First-principles data

Calculations on a vacancy on the N sublattice adjacent to Ga-site Zn in wurtzite GaN (charge +1, spin 1/2, about Cs symmetry, nucleus: Ga with 3 N at 1.90 Å, with the most spin, mean of 2 alike) with hybrid DFT (HSE06) (remark: this charge is never the stable one; the isotropic part lacks core polarization) yield an isotropic ⁶⁹Ga hyperfine coupling a of 144 MHz and an axial ⁶⁹Ga hyperfine coupling b (A∥ = a + 2b) of 34.0 MHz.